Computed values

rhombohedral InSe(0001) grown on Sr2Ge(100)
functional: r2SCAN+rVV10
work of separation: 0.58 J/m²
shortest distance across: 3.09 Å
interface dipole: 1.90 eV